Simulation summary

formula & case & functional & remark & result \\
\hline
amorphous oxide with a metal composition of In:Ga:Zn = 1:3:6 & In atom (neighbours O at 2.11, 2.12, 2.21, 2.21, 2.27 and 2.32 Å; nearest metal Ga at 3.02 Å), sample 6, generated by quenching, no defect introduced & LAK ΔSCF on r2SCAN geometries & not checked against measurements; a learned potential made the glass & In 3d core-level binding energy shift relative to the In average in the defect-free film -0.26 eV \\
amorphous indium gallium oxide with an atomic In:Ga ratio of 2:1 & In atom (with a share of the trapped electrons; neighbours O at 2.17, 2.17, 2.24, 2.27 and 2.33 Å; H at 2.38 Å; nearest metal In at 3.09 Å; 1.96 Å from the defect) at an O vacancy holding one H (charge -1; as H on metal; the missing O was bonded to 2 In and 2 Ga; nearest metals In at 1.6 Å, In at 2.0 Å, Ga at 2.2 Å, Ga at 3.0 Å and Ga at 3.3 Å) & HSE06 ΔSCF on r2SCAN geometries & not checked against measurements; a learned potential made the glass; it may ionize in a larger cell; metals trap two of the electrons, and in HSE06 such forms are almost never as stable as charge +1; includes a lasting rearrangement of the glass; without the cell's charged background, about 0.2 eV higher per unit of positive charge & In 3d core-level binding energy shift relative to the In average in the defect-free film -0.54 eV \\
amorphous In-Ga-Zn oxide (In:Ga:Zn = 3:1:1) & In atom (with a share of the trapped electrons; neighbours O at 2.09, 2.10 and 2.11 Å; nearest metal In at 2.74 Å; 2.12 Å from the defect) at an O vacancy (charge 0; the missing O was bonded to 3 In and 1 Zn; nearest metals In at 1.8 Å, In at 2.1 Å, Zn at 2.4 Å, In at 2.4 Å and Ga at 2.9 Å) & HSE06 ΔSCF on r2SCAN geometries & not checked against measurements; a learned potential made the glass & In 3d core-level binding energy shift relative to the In average in the defect-free film 0.00 eV \\
amorphous In-Ga oxide (In:Ga = 1:1) & In atom (neighbours O at 2.12, 2.13, 2.15, 2.29, 2.29 and 2.31 Å; nearest metal Ga at 2.96 Å), defect-free, quenched sample 8 & LAK ΔSCF on r2SCAN geometries & not checked against measurements; a learned potential made the glass & In 3d core-level binding energy shift relative to the In average in the defect-free film 0.12 eV \\
amorphous In-Zn oxide (In:Zn = 5:1) & In atom (with a share of the trapped electrons; neighbours O at 2.09, 2.19, 2.27 and 2.56 Å; nearest metal In at 3.20 Å; 1.71 Å from the defect) at an O vacancy with one H 3.4 Å away (charge -1; as H on metal; the missing O was bonded to 3 In and 1 Zn; the metals nearest to the vacant site are In at 1.7 Å, In at 2.0 Å, In at 2.4 Å, In at 2.5 Å and Zn at 3.7 Å) & r2SCAN ΔSCF & not checked against measurements; a learned potential made the glass; the structure isn't a minimum in HSE06; it may ionize in a larger cell; metals trap two of the electrons, and in HSE06 such forms are almost never as stable as charge +1; without the cell's charged background, about 0.2 eV higher per unit of positive charge & In 3d core-level binding energy shift relative to the In average in the defect-free film -0.37 eV \\
InGaZnO$_4$ (amorphous, quench rate = 3 K/ps) & In atom (neighbours O at 2.13, 2.16, 2.18 and 2.19 Å; H at 1.78 Å; nearest metal Zn at 3.13 Å; 1.78 Å from the defect) at interstitial H (charge -1; as H on metal; nearest metals In at 1.8 Å, Zn at 2.5 Å, Ga at 2.9 Å, In at 3.1 Å and Ga at 3.1 Å) & LAK ΔSCF on r2SCAN geometries & not checked against measurements; a learned potential made the glass; usually not the lowest form at this charge; includes a lasting rearrangement of the glass; without the cell's charged background, about 0.2 eV higher per unit of positive charge & In 3d core-level binding energy shift relative to the In average in the defect-free film -0.24 eV \\
amorphous-phase In$_2$O$_3$ & In atom (with a share of the trapped electrons; neighbours O at 2.16, 2.22, 2.27 and 2.33 Å; nearest metal In at 2.83 Å; 3.34 Å from the defect) at interstitial H (charge -1; as a hydroxyl; nearest metals In at 2.5 Å, In at 2.6 Å, In at 2.8 Å, In at 2.8 Å and In at 3.0 Å) & HSE06 ΔSCF on r2SCAN geometries & not checked against measurements; a learned potential made the glass; it may ionize in a larger cell; metals trap two of the electrons, and in HSE06 such forms are almost never as stable as charge +1; includes a lasting rearrangement of the glass; without the cell's charged background, about 0.2 eV higher per unit of positive charge & In 3d core-level binding energy shift relative to the In average in the defect-free film -0.37 eV \\
amorphous indium gallium oxide with an atomic In:Ga ratio of 1:2 & In atom (with a share of the trapped electrons; neighbours O at 2.09, 2.13, 2.15, 2.59 and 2.64 Å; nearest metal Ga at 2.57 Å; 3.07 Å from the defect) at an O vacancy holding one H (charge -1; as H on metal; the missing O was bonded to 1 In and 3 Ga; nearest metals Ga at 1.4 Å, Ga at 2.0 Å, Ga at 2.3 Å, In at 3.1 Å and Ga at 3.3 Å) & HSE06 ΔSCF on r2SCAN geometries & not checked against measurements; a learned potential made the glass; metals trap two of the electrons, and in HSE06 such forms are almost never as stable as charge +1; without the cell's charged background, about 0.2 eV higher per unit of positive charge & In 3d core-level binding energy shift relative to the In average in the defect-free film -0.44 eV \\
a-SiO$_2$ on a-InGaZnO$_4$ (model 2) & In atom (bonded to 5 O at 2.05 to 2.16 Å; 3.0 Å from the defect's centre; 1.3 Å into the amorphous InGaZnO4 from the interface) at an O vacancy with added H (charge +1; 0.1 Å into the amorphous SiO2 from the interface) in a stack & r2SCAN ΔSCF on HSE06 geometries & atoms' shifts narrowly missed their lab check; one small model of the interface; includes a wider rearrangement of the stack & In 3d core-level shift (CLS) referenced to the same atom in the defect-free cell 0.35 eV \\
amorphous indium zinc oxide with an atomic In:Zn ratio of 2:1 & In atom (with a share of the trapped electrons; neighbours O at 2.10, 2.12 and 2.21 Å; nearest metal In at 2.85 Å; 2.49 Å from the defect) at interstitial H (charge -1; as a hydroxyl; nearest metals Zn at 2.4 Å, In at 2.5 Å, Zn at 2.6 Å, In at 2.8 Å and In at 3.1 Å) & r2SCAN ΔSCF & not checked against measurements; a learned potential made the glass; metals trap two of the electrons, and in HSE06 such forms are almost never as stable as charge +1; includes a lasting rearrangement of the glass; without the cell's charged background, about 0.2 eV higher per unit of positive charge & In 3d core-level binding energy shift relative to the In average in the defect-free film 0.02 eV \\
a-HfO$_2$ on a-In$_3$GaZn$_2$O$_8$ & In atom (bonded to 4 O at 2.06 to 2.35 Å and 1 In at 2.82 Å; 2.0 Å from the defect's centre; 3.8 Å into the amorphous In3GaZn2O8 from the interface) at an O vacancy (charge 0; 4.0 Å into the amorphous In3GaZn2O8 from the interface) in a stack & PBEsol ΔSCF on HSE06 geometries & atoms' shifts narrowly missed their lab check; one small model of the interface; includes a wider rearrangement of the stack; atoms move off their sites; the defect has rebonded away from its first site & In 3d core-level shift (CLS) referenced to the same atom in the defect-free cell -0.36 eV; initial-state contribution to the In 3d core-level shift relative to the same atom without the defect 0.00 eV; In 3d ΔBE, final-state part (with defect minus without, same atom) -0.36 eV \\
amorphous oxide with a metal composition of In:Ga:Zn = 2:1:3 & In atom (with a share of the trapped electrons; neighbours O at 2.09, 2.14, 2.16 and 2.54 Å; nearest metal Zn at 2.52 Å; 1.72 Å from the defect) at an O vacancy (charge 0; the missing O was bonded to 3 In and 1 Zn; nearest metals In at 1.7 Å, Zn at 1.9 Å, In at 2.5 Å, In at 2.6 Å and In at 3.2 Å) & r2SCAN ΔSCF & not checked against measurements; a learned potential made the glass; includes a lasting rearrangement of the glass & In 3d core-level binding energy shift relative to the In average in the defect-free film -0.59 eV \\